crystal & space group & functional & remark & electron band mass [m_0] \\
\hline
Ba4YLu3O10 & C2, #5 & r²SCAN+D3(BJ)-ATM & - & 0.53 \\
Rb2ScInBr6 & R-3 & mTASK & - & 1.55 \\
MgZn2P2 & P-3m1, #164 & r²SCAN & - & 0.23 \\
Sn4PbTe5 & I4, #79 & MVS & - & 0.17 \\
Cs4TlF5 & I4, #79 & LMBJ & doubtful & 2.53 \\
Na2CdGeSeS3 & Cm & vdW-DF3-opt1 & - & 0.47 \\
WMo2S5Te & Cm, #8 & SCAN+rVV10 & - & 0.62 \\
HgCd3Se2Te2 & Cmm2 & TASK & - & 0.10 \\
K3NaMoWO8 & P3m1, #156 & GGA-PBEsol & doubtful & 4.80 \\
RbTlO & R3m, #160 & r²SCAN & - & 0.29 \\
Cs3RbAg2P2 & Pm, #6 & HSE06 & - & 0.43 \\
SrSnS2 & Pmc2_1, #26 & LDA & doubtful: the gap is so narrow that the bands may be inverted & 0.12 \\
Cd3Be2SeTe4 & I-4m2, #119 & r²SCAN & - & 0.13 \\
Y2SeS2 & C2/m, #12 & TASK & - & 0.48 \\
Ba3STe2 & P-3m1, #164 & MGGAC & - & 0.42 \\
Cs2NaSbSe4 & I-42m, #121 & GGA-PBEsol & - & 0.73 \\
gallium vanadate (GaVO4) & C2/m, #12 & r²SCAN & doubtful & 1.93 \\
Cd4SbAsCl2 & I-4, #82 & optB88-vdW & - & 0.07 \\
MgY2SiO6 & R-3 & r²SCAN & - & 1.23 \\
La4N2S2Se & C2/m, #12 & GGA-PBEsol & - & 1.00 \\
LiAl2TaO6 & Pnnm, #58 & GGA-PBEsol & - & 1.47 \\
PbHg3S2Te2 & Amm2, #38 & GGA-PBEsol & - & 0.21 \\
Cd3HgZn2Se6 & P1 & vdW-DF-C09 & - & 0.05 \\
CdAg2TiS4 & I-4, #82 & OFR2 & - & 0.79 \\